Simulation summary

At the PET-OMAD-S (machine-learned potential) level, hexagonal tungsten(VI) sulfide (WS3) (space group P6/mmm) shows a C44 of 16.74 GPa, a Hill-averaged Poisson ratio of 0.285, a longitudinal wave velocity of the polycrystalline aggregate of 5.429 km s⁻¹, a polycrystalline transverse sound velocity of 2.977 km s⁻¹ and a θD from elastic constants of 329.4 K.
At the TASK level, rhombohedral InKS2 (space group R-3m) (+1.5% (0001) biaxial strain) shows an electron effective mass m* of 0.53 mₑ.
At the PBE level, trigonal Sr2GeMnO6 (space group P-3m1) (pressure: 4.5 GPa) (remark: not the ground state) shows a largest atomic spin magnetic moment of 2.666 μ_B.
At the PET-OMat-S (machine-learned potential) level, rhombohedral NiRuSi4 (space group R-3m) shows a formation enthalpy of -0.33 eV per atom.